| Formula | Space group | Case | Functional | Density of states within about 0.4 eV of the Fermi level [states/eV per atom] | Spin polarisation near the Fermi level [%] | Largest spin moment on one atom [μB] |
|---|---|---|---|---|---|---|
| Ba3V2O3S4 | P63 | - | BEEF-vdW | 0.223 | 90.96 | 1.829 |
| Ba2FeTaO6 | P4/mmm | P4/mmm configuration, 33% heteroatomic pairs | DFT-PBEsol | 0.213 | -41.53 | 3.389 |